First-principles data

crystal  space group  case  theory  remark  result
La3RhPt2In3  P31m  -  PBEsol  -  DOS within ~0.4 eV of E_F 0.708 states/eV per atom
Heusler TaCo2Al  -  -  optB86b-vdW  doubtful  spin polarisation in the vicinity of the Fermi level -7.51 %
monoclinic Mg2GaAl2  P2/m  -  PBEsol  -  ΔE_f -0.03 eV per atom
WMoSSe3  Pm  sheet, 1 layer  HSE06@PBE  doubtful  ionization potential 5.62 eV
gamma′-Ni3Al  -  (311) facet, slab thickness = 5.3 Å  MEAM (force field)  -  γ_surf 2.08 J m-2
rhombohedral Sc5SeS4  R-3m  chlorine substituting for selenium, 1 out of 4  r²SCAN  -  substitution energy 0.77 eV
Ta3AlC2  P63/mmc  P substituting for C, 1 in 16  PET-OMat-S (machine-learned potential)  -  substitution energy 2.08 eV
tetragonal LaTiSi  P4/nmm  -  HSE06  -  calculated band gap E_g 0.00 eV
monoclinic Pd4AuSn  C2/m  -  HISS  -  DOS within ~0.2 eV of E_F 0.266 states/eV per atom
tetragonal ScCo4Sb2  P42/mnm  (100) facet, slab thickness = 10.9 Å  LDA  doubtful: it includes the strain energy of another functional's geometry  γ_surf 1.76 J m-2
hexagonal Zr2PtPdAl2  P-6m2  neutral platinum vacancy, relative to the pure elements, supercell of 36 atoms  PBEsol  -  defect formation energy 3.29 eV
monoclinic MnPtRhPd6  Cm  -  mBEEF  not the ground state  DOS within ~0.4 eV of E_F 1.110 states/eV per atom; spin polarisation in the vicinity of the Fermi level 1.62 %; largest atomic spin magnetic moment 4.172 Bohr magnetons
tetragonal Ir2CuZn5  I4/mmm  ruthenium substituting for iridium, 1 out of 8  r²SCAN  -  substitution energy 0.32 eV
rhombohedral AuBi2As  R3m  tin substituting for bismuth (site 1 of 2), 25% Sn-doped  HSE03  -  DOS within ~0.4 eV of E_F 0.392 states/eV per atom
Fe-langasite Ba3Fe3Si2NbO14  -  gallium substituting for silicon, 1 out of 4  PBEsol  not the ground state  calculated largest eigenvalue gap in the neighborhood of the Fermi level 0.532 eV; calculated gap between the highest occupied and lowest unoccupied levels 0.000 eV
triclinic AgSe2O5  P-1  neutral copper at an interstitial site, calculated in a cell of 32 atoms  rVV10  doubtful: a label or description may not fit the structure that was computed  calculated largest eigenvalue gap in the neighborhood of the Fermi level 1.170 eV; calculated gap between the highest occupied and lowest unoccupied levels 0.100 eV